r2SCAN+rVV10 gives monoclinic PdCu4 intermetallic (No. 12) a computed band gap of 0.00 eV.
HSE06 predicts that the (110) surface of monoclinic Pb6S5Te (No. 10) (thickness t = 3.7 Å) has a computed band gap of 1.20 eV.
HSE06+D3 gives triclinic AsNbO4 (No. 2) a computed band gap of 3.97 eV.
r2SCAN+SOC predicts that the (110) surface of cubic V3Ru intermetallic (No. 225) (thickness t = 6.3 Å) has a computed band gap of 0.00 eV.